{"compound": "tetragonal Tl5AuBr8", "space_group": "I-4", "method": "r2SCAN+rVV10", "E_hull [meV per atom]": 42, "E_coh [eV/atom]": 2.67, "volumetric mass density [g/cc]": 6.75, "ΔE_f with SOC [eV/atom]": -0.654}
{"compound": "orthorhombic CsSrAs", "space_group": "Pnma", "method": "r2SCAN+rVV10", "effective hole mass parallel to b [m_0]": 2.4, "hole effective mass along a [m_0]": 4.0, "effective mass of holes in the c direction [m_0]": 5.7}
{"compound": "monoclinic Ca3Si2As4", "space_group": "P2_1/c", "method": "DFT-r2SCAN", "formation energy from the elements [eV/atom]": -1.0}
{"compound": "tetragonal ZrCuGe", "space_group": "P4/nmm", "method": "DFT-r2SCAN", "bulk modulus [GPa]": 144}
{"compound": "rhombohedral LaNiGa2", "space_group": "R-3m", "method": "DFT-r2SCAN", "first-neighbor distance r(Ni–Ga) [Å]": 2.46, "first-neighbor distance r(La–Ga) [Å]": 3.16}
{"compound": "tetragonal Sc3Ni2Rh", "space_group": "P4/mmm", "method": "DFT-r2SCAN", "position of the reflectivity dip [nm]": 510, "reflectance at the dip [%]": 31}
{"compound": "monoclinic Ba3Ag4Al2", "space_group": "C2/m", "method": "DFT-r2SCAN", "unscreened Drude plasma energy [eV]": 2.64, "smallest principal value of unscreened ħω_p [eV]": 2.01, "lowest plasmon energy ħω_pl [eV]": 7.95, "quasi-static Q_LSPR (−ε_1/ε_2) at 633 nm": 0.43, "percentage of solar radiation absorbed by an opaque slab [%]": 41, "visible light transmittance of a 10 nm film [%]": 39}
{"compound": "tetragonal BaSr8", "space_group": "I4/mmm", "method": "DFT-r2SCAN", "ρλ figure of merit along the worst transport axis [×10⁻¹⁶ Ω m²]": 35.1, "degree of transport spin polarisation [%]": 21}
{"compound": "monoclinic RbNpO4", "space_group": "P2_1/c", "method": "DFT-r2SCAN", "effective hole mass parallel to b [m_0]": 1.4, "effective mass of holes at 2° to the ab-plane normal [m_0]": 2.2, "effective hole mass along a direction 2° from the a axis [m_0]": 8.1}
{"compound": "NiPd", "space_group": "C2/m", "method": "DFT-r2SCAN", "shear modulus μ [GPa]": 63.0, "tensile modulus [GPa]": 170, "Poisson's ratio (μ)": 0.35, "volumetric mass density [g/cc]": 10.6, "bulk modulus of elasticity [GPa]": 189, "universal anisotropy factor A_U": 1.7}
{"compound": "tetragonal CdMn2O4", "space_group": "I4_1/amd", "method": "r2SCAN+U", "Pugh ratio (K/G)": 3.39, "speed of longitudinal sound waves [km s⁻¹]": 5.70, "transverse wave speed c_T [km s⁻¹]": 2.62, "Debye sound velocity v_D [km s⁻¹]": 2.95, "T_D [K]": 384, "lower limit of lattice thermal conductivity [W m-1 K-1]": 1.2}
{"compound": "monoclinic Ag2Cu3F8", "space_group": "C2/m", "method": "DFT-r2SCAN", "electron effective mass along [010] [m_0]": 6.7, "effective mass of electrons at an angle of 19° to [101] [m_0]": 12}